DFT results

PET-OMat-S (machine-learned potential) run on orthorhombic Al3GaSb2As2 (Fmm2, no. 42), Ge-for-Ga substitution (Ge(Ga)), on 1 of 4 sublattice sites finished: substitution energy = 0.84 eV
PBE+D3(BJ) run on trigonal SnPtSSe3 (P3m1, no. 156), Bi-for-S substitution (Bi(S)), on 1 of 4 sublattice sites finished: substitution energy = 1.40 eV
DFT (PBE) run on rhombohedral ordered CoGe0.25Si0.75 (R3, no. 146), Fe-for-Co substitution (Fe(Co)) (next to 6 Co, 1 Ge and 6 Si), on 1 of 16 sublattice sites (remark: doubtful) finished: substitution energy = 0.29 eV
DFT (r2SCAN) run on SrAg4Sb2 (R-3m), Bi substituting for Sb, 1 in 8 finished: substitution energy = 0.44 eV
DFT (LDA) run on IrCo2NiAl4 (P4/mmm), Fe substituting for Ni, 1 in 4 (remark: doubtful: it includes the strain energy of another functional's geometry) finished: substitution energy = 0.37 eV
DFT (PBE) run on orthorhombic HfWO4 (hafnium tungsten oxide) (Cmmm, no. 65), Si-for-W substitution (Si(W)), on 1 of 4 sublattice sites (remark: doubtful: it includes the strain energy of another functional's geometry) finished: substitution energy = -2.35 eV
RPBE run on tetragonal NbSF2 (P4/mmm, no. 123), Ta-for-Nb substitution (Ta(Nb)), on 1 of 8 sublattice sites (remark: doubtful: it includes the strain energy of another functional's geometry) finished: substitution energy = 0.09 eV
DFT (PBE) run on hexagonal Ta2Hf2CN3 (P-6m2, no. 187), Zr-for-Hf substitution (Zr(Hf)), on 1 of 8 sublattice sites finished: substitution energy = -0.02 eV
PET-MAD-S 1.6 (machine-learned potential) run on TiCoNiSi6 (P3m1), Cu substituting for Si (next to 3 Co, 6 Si and 1 Ti), 1 in 24 finished: substitution energy = 0.76 eV
MACE-MPA-0 (machine-learned potential) run on Cd5HgSTe5 (P3m1), P substituting for Te (site 5 of 5), 1 in 15 finished: substitution energy = 0.94 eV
MACE-MPA-0 (machine-learned potential) run on orthorhombic MoFe2B4 (molybdenum iron boride) (Immm, no. 71), W-for-Mo substitution (W(Mo)), on 1 of 5 sublattice sites finished: substitution energy = 0.39 eV
PET-MAD-S 1.6 (machine-learned potential) run on monoclinic PdAs2 (palladium arsenide) (C2/c, no. 15), Pt-for-Pd substitution (Pt(Pd)), on 1 of 18 sublattice sites finished: substitution energy = -0.25 eV
PET-OMat-S (machine-learned potential) run on tetragonal ScTaGe2Te2 (P4mm, no. 99), Ga-for-Ge substitution (Ga(Ge)), on 1 of 8 sublattice sites finished: substitution energy = 0.15 eV
DFT (r2SCAN) run on monoclinic NbSi4C5 (Cm, no. 8), P-for-C substitution (P(C)) (next to 4 Si), on 1 of 25 sublattice sites (remark: doubtful: it includes the strain energy of another functional's geometry) finished: substitution energy = 1.11 eV
DFT (LDA) run on monoclinic ordered Ga0.375Al0.625N (Cm, no. 8), Zn-for-Ga substitution (Zn(Ga)) (site 1 of 3), on 1 of 6 sublattice sites finished: substitution energy = 2.68 eV
r2SCAN+D4 run on triclinic B3C6PN2 (P1, no. 1), O-for-N substitution (O(N)) (site 2 of 2), on 1 of 8 sublattice sites finished: substitution energy = -0.06 eV
DFT (LDA) run on cubic ordered Ta3Sn0.5Ge0.5 (Pm-3, no. 200), As-for-Ge substitution (As(Ge)), on 1 of 4 sublattice sites (remark: doubtful: it includes the strain energy of another functional's geometry) finished: substitution energy = -0.08 eV
DFT (PBE) run on GaSc3N4 (Pmm2), Cd substituting for Ga, 1 in 4 finished: substitution energy = 1.96 eV
DFT (r2SCAN) run on hexagonal MoN (molybdenum nitride) (P6_3/mmc, no. 194), W-for-Mo substitution (W(Mo)) (site 1 of 2), -0.8% (0001) epitaxial strain, dopant fraction 1/16 finished: substitution energy = 0.19 eV
DFT (PBE) run on 6H-ZnS, Cl-for-S substitution (Cl(S)) (site 2 of 3), on 1 of 18 sublattice sites (remark: doubtful) finished: substitution energy = 1.56 eV
MACE-MPA-0+D3(BJ) (machine-learned potential) run on orthorhombic NaCdSb (sodium cadmium antimonide) (Pnma, no. 62), Cu-for-Cd substitution (Cu(Cd)), on 1 of 8 sublattice sites finished: substitution energy = 0.51 eV
WC run on monoclinic CaFe2Si4O12 (C2, no. 5), N-for-O substitution (N(O)) (site 5 of 6), on 1 of 24 sublattice sites (remark: not the ground state; doubtful: it includes the strain energy of another functional's geometry) finished: substitution energy = 3.73 eV
DFT (LDA) run on hexagonal TiMoS2Te2 (P-6m2, no. 187), N-for-S substitution (N(S)), on 1 of 8 sublattice sites (remark: doubtful: it includes the strain energy of another functional's geometry) finished: substitution energy = 1.41 eV
DFT (PBEsol) run on rhombohedral intermetallic PdAu (R-3m, no. 166), Ag-for-Au substitution (Ag(Au)), biaxially strained by +0.8% in the (0001) plane ({111} in cubic notation), substituted fraction 1/16 (remark: doubtful) finished: substitution energy = -0.05 eV